Calculated properties

According to rev-vdW-DF2, the dissociation of adsorbed CH$_2$CHCHC into adsorbed CHCHCHC and H on Ru(0001) has a C-H distance in the transition state (breaking bond) of 1.50 Å, a magnitude of the transition state's imaginary frequency (rigid slab) of 787 cm-1, a net Bader charge on the adsorbate in the transition state of -0.83 e and a zero-point correction to the forward barrier of -0.15 eV.